With RPBE//r²SCAN+rVV10, we obtain for the reaction Zn(HCOO)* + F* + HCOOH(g) → Zn(HCOO)2* + HF(g) at a top Zn atom (originally bonded to 5 F) on ZnF2(110) (1.65 nm² cell) (remark: not checked against measurements; a state may be metastable) an energy change on ligand uptake of 0.55 eV. With ωB97M-V//r²SCAN+rVV10, we obtain for the reaction HfI3* + Cl* + HI(g) → HfI4* + HCl(g) at a top Hf atom (originally bonded to 4 O and 3 Cl) on surface-chlorinated monoclinic HfO2(-111) (Cl coverage: 9.2 atoms/nm²) (1.31 nm² slab cell) (remark: not checked against measurements; includes the strain of a crowded layer; may include a rearrangement of the surface) an energy change on ligand uptake of 0.13 eV. Calculations on the reaction Al* + F* + Hhfac(g) → Al(hfac)* + HF(g) at a top Al atom (originally bonded to 3 N and 3 F) on AlN(0001), with three F for every four top Al atoms (1.33 nm² slab cell) with HSE06-D3(BJ)//r²SCAN+rVV10 (remark: not checked against measurements; the polar slab has an unscreened field) yield an energy change on ligand uptake of -1.81 eV. Calculations on the reaction AlCl3(CO)* + CO(g) → AlCl3(CO)2* at a top Al atom (originally bonded to 3 O) on bare α-Al2O3(0001) (1.37 nm² cell) with HSE06-D3(BJ)//r²SCAN+rVV10 (remark: not checked against measurements; a state may be metastable; the last uptake includes an O atom's return to its site) yield an energy change on ligand uptake of -0.02 eV. With RPBE//r²SCAN+rVV10, we obtain for the reaction Fe* + Hacac(g) → Fe(acac)* + H* (on O) at a top Fe atom (originally bonded to 5 O) on clean α-Fe2O3(01-12) (1.35 nm² slab cell) (remark: not checked against measurements) an energy change on ligand uptake of -0.35 eV. With RPBE//r²SCAN+rVV10, we obtain for the reaction Zr(OCH3)* + F* + Si(CH3)3(OCH3)(g) → Zr(OCH3)2* + SiF(CH3)3(g) at a top Zr atom (originally bonded to 6 F) on β-ZrF4(-111) slab (1.80 nm² slab cell) (remark: not checked against measurements) an energy change on ligand uptake of 0.13 eV. Calculations on the reaction ZrI2* + F* + HI(g) → ZrI3* + HF(g) at a top Zr atom (originally bonded to already come out onto the surface, 6.4 Å from its site, and has 6 F) on fluorinated (-111)-oriented slab of monoclinic ZrO2 with 18.0 × 10¹⁴ fluorine atoms per cm² (1.33 nm² supercell with the surface rebuilt) with HSE06-D3(BJ)//r²SCAN+rVV10 (remark: not checked against measurements; a state may be metastable; the surface has many rebuilt forms, and lower ones may exist; the surface is metastable, as it has a lower form) yield an energy change on ligand uptake of 0.13 eV. With RPBE//r²SCAN+rVV10, we obtain for the reaction Ga(acac)* + F* + Sn(acac)2(g) → Ga(acac)2* + SnF(acac)(g) at the added Ga atom (originally bonded to 6 F) on GaF3(01-12) with one added GaF3 unit (2.01 nm² cell) (remark: not checked against measurements; a state may be metastable) an energy change on ligand uptake of -1.20 eV. With ωB97M-V//r²SCAN+rVV10, we obtain for the reaction InBr2* + F* + SiBr4(g) → InBr3* + SiFBr3(g) at a top In atom (originally bonded to 6 F) on InF3 (01-12) surface (1.17 nm² slab cell) (remark: not checked against measurements; a state may be metastable) an energy change on ligand uptake of -0.56 eV. With RPBE//r²SCAN+rVV10, we obtain for the reaction Co(HCOO)* + Cl* + HCOOH(g) → Co(HCOO)2* + HCl(g) at a top Co atom (originally bonded to 5 Cl) on CoCl2(10-14) (1.49 nm² cell) (remark: not checked against measurements) an energy change on ligand uptake of 0.62 eV. Calculations on the reaction Sc* + F* + HNMe2(g) → Sc(NMe2)* + HF(g) at a top Sc atom (originally bonded to 5 F) on 5-coordinated surface site of ScF3 (100) (1.62 nm² slab cell) with ωB97M-V//r²SCAN+rVV10 (remark: not checked against measurements; a state may be metastable) yield an energy change on ligand uptake of 1.05 eV. Calculations on the reaction Si* + Hacnac(g) → Si(acnac)* + H* (on O) (acnac = 4-iminopent-2-en-2-olate) at a top Si atom (originally bonded to 4 O) on a-SiO2 carrying 1.4 free OH nm⁻² (1.45 nm² slab cell) with ωB97M-V//r²SCAN+rVV10 (remark: not checked against measurements; a state may be metastable; one patch of a glass that a learned potential made; the site is in a strained three-membered ring; the surface is metastable, as it has a lower form) yield an energy change on ligand uptake of -2.03 eV. Calculations on the reaction Y* + F* + SiCl4(g) → YCl* + SiFCl3(g) at a top Y atom (originally bonded to 8 F) on YF3 (010) surface (1.66 nm² slab cell) with ωB97M-V//r²SCAN+rVV10 (remark: not checked against measurements) yield an energy change on ligand uptake of -0.44 eV. With ωB97M-V//r²SCAN+rVV10, we obtain for the reaction Zn(OiPr)* + F* + iPrOH(g) → Zn(OiPr)2* + HF(g) at a top Zn atom (originally bonded to 4 F and 1 O) on (10-10) surface of fluorinated wurtzite-type ZnO, 11.9 F atoms/nm² (1.34 nm² slab cell) (remark: not checked against measurements; the surface is metastable, as it has a lower form) an energy change on ligand uptake of -0.04 eV. Calculations on the reaction Hf* + F* + SiCl4(g) → HfCl* + SiFCl3(g) at a top Hf atom (originally bonded to 6 F) on HfOF2 (amorphous) (1.39 nm² slab cell) with HSE06-D3(BJ)//r²SCAN+rVV10 (remark: not checked against measurements; one site of one small amorphous model) yield an energy change on ligand uptake of -0.27 eV. With rev-vdW-DF2//r²SCAN+rVV10, we obtain for the reaction Al(Me2amd)2* + F* + H(Me2amd)(g) → Al(Me2amd)3* + HF(g) (Me2amd = N,N'-dimethylacetamidinate) at a top Al atom (originally bonded to 5 F) on α-AlF3(01-12) at its fivefold-coordinated site (1.92 nm² slab cell) (remark: not checked against measurements; a state may be metastable) an energy change on ligand uptake of 0.87 eV. Calculations on the reaction Zr(acac)2* + F* + Sn(acac)2(g) → Zr(acac)3* + SnF(acac)(g) at a top Zr atom (originally bonded to 6 F) on β-ZrF4(100) slab (1.54 nm² slab cell) with rev-vdW-DF2//r²SCAN+rVV10 (remark: not checked against measurements; a state may be metastable; crowded by its periodic images) yield an energy change on ligand uptake of 0.22 eV. Calculations on the reaction Hf* + THF(g) → Hf(THF)* at a top Hf atom (originally bonded to 6 F) on HfF4 (100) surface (1.52 nm² slab cell) with rev-vdW-DF2//r²SCAN+rVV10 (remark: not checked against measurements) yield an energy change on ligand uptake of -1.48 eV. With ωB97M-V//r²SCAN+rVV10, we obtain for the reaction Al* + F* + Si(CH3)3(OCH3)(g) → Al(OCH3)* + SiF(CH3)3(g) at a top Al atom (originally bonded to 4 F and 2 O) on amorphous AlOF (in a rebuilt form of the surface, 1.39 nm² cell) (remark: not checked against measurements; one site of one small amorphous model) an energy change on ligand uptake of -0.48 eV. Calculations on the reaction Mg(THF)* + THF(g) → Mg(THF)2* at a top Mg atom (originally bonded to 5 Cl) on MgCl2 (10-14) surface (1.56 nm² slab cell) with ωB97M-V//r²SCAN+rVV10 (remark: not checked against measurements; a state may be metastable) yield an energy change on ligand uptake of -0.49 eV. With RPBE//r²SCAN+rVV10, we obtain for the reaction InCl3* + N2H4(g) → InCl3(N2H4)* at a top In atom (originally bonded to 5 O) on clean (111) surface of bixbyite In2O3 (1.78 nm² slab cell) (remark: not checked against measurements; a state may be metastable; the last uptake includes an O atom's return to its site) an energy change on ligand uptake of -1.21 eV. Calculations on the reaction Cd* + F* + CH4(g) → Cd(CH3)* + HF(g) at a top Cd atom (originally bonded to 7 F) on CdF2 (111) surface (1.50 nm² slab cell) with HSE06-D3(BJ)//r²SCAN+rVV10 (remark: not checked against measurements; a state may be metastable) yield an energy change on ligand uptake of 1.91 eV. With r²SCAN+rVV10, we obtain for the reaction GaBr* + F* + SiBr4(g) → GaBr2* + SiFBr3(g) at a top Ga atom (originally bonded to 3 F and 2 O) on fluorinated β-Ga2O3(010), with 11.6 F per nm² (1.37 nm² cell) (remark: not checked against measurements; a state may be metastable; the surface is metastable, as it has a lower form) an energy change on ligand uptake of -0.54 eV. With r²SCAN+rVV10, we obtain for the reaction Ni* + Cl* + Hhfac(g) → Ni(hfac)* + HCl(g) at a top Ni atom (originally bonded to 5 Cl) on NiCl2 (10-14) surface (1.44 nm² slab cell) (remark: not checked against measurements) an energy change on ligand uptake of 0.32 eV. With rev-vdW-DF2//r²SCAN+rVV10, we obtain for the reaction Mo(CO)5* + CO(g) → Mo(CO)6* at the added Mo atom (originally bonded to 4 Mo) on Mo(110) with a single adatom (1.75 nm² slab cell) (remark: not checked against measurements; a ligand lies nearer to the terrace than to the adatom; a state may be metastable) an energy change on ligand uptake of -0.14 eV.